Computed values

With rSCAN, we obtain for CuGa2AsS2 [I-4m2] a harmonic average of the effective mass of holes over crystal directions of 0.243 m_0.
With r2SCAN+D4, we obtain for Sr3PN [Cm] a harmonic average of the effective mass of holes over crystal directions of 1.026 m_0.
With DFT-PBEsol, we obtain for Au3TaS4 [P-43m, cubic] a harmonic average of the effective mass of holes over crystal directions of 0.491 m_0, a shear modulus (VRH average) of 21.06 GPa, a modulus of elasticity (Hill average) of 54.09 GPa, a C11 of 86.35 GPa and a C12 of 19.56 GPa.
With MVS, we obtain for InGa3Al4P8 [R3m] a harmonic average of the effective mass of holes over crystal directions of 0.450 m_0.
With OFR2, we obtain for Na2ZnO2 [I4/mmm, tetragonal] (remark: doubtful) a harmonic average of the effective mass of holes over crystal directions of 1.929 m_0.
With r2SCAN+rVV10, we obtain for Ti2SnPtS8 [P3m1, trigonal] a harmonic average of the effective mass of holes over crystal directions of 2.014 m_0.
With MS0, we obtain for NaLaTe2 [R-3m, rhombohedral] a harmonic average of the effective mass of holes over crystal directions of 0.889 m_0.
With DFT-PBEsol, we obtain for RbScZnBr6 [P312, trigonal] (remark: doubtful) a harmonic average of the effective mass of holes over crystal directions of 1.737 m_0.
Calculations on PdTeO4 [C2/c, monoclinic] with MGGAC (remark: doubtful) yield a harmonic average of the effective mass of holes over crystal directions of 5.911 m_0.
With DFT-PBEsol, we obtain for Mg3CdTe2S2 [Cmm2, orthorhombic] a harmonic average of the effective mass of holes over crystal directions of 0.478 m_0, a shear modulus (VRH average) of 14.29 GPa, a modulus of elasticity (Hill average) of 38.83 GPa, a maximum phonon frequency at Γ (simulation cell) of 312.3 cm⁻¹, an E_mix (ref. Mg3CdTe4 and Mg3CdS4, both P-43m) of 42.32 meV/atom and a polycrystalline Poisson's ratio ν (Hill average) of 0.359.
Calculations on TlGaCl2F4 [C2/m, monoclinic] with BLYP (remark: doubtful) yield a harmonic average of the effective mass of holes over crystal directions of 1.510 m_0.
With SOGGA, we obtain for NaCa2SbO [P4/mmm, tetragonal] a harmonic average of the effective mass of holes over crystal directions of 0.130 m_0, a shear modulus (VRH average) of 45.54 GPa, a modulus of elasticity (Hill average) of 108.0 GPa, a C11 of 117.8 GPa and a C12 of 36.75 GPa.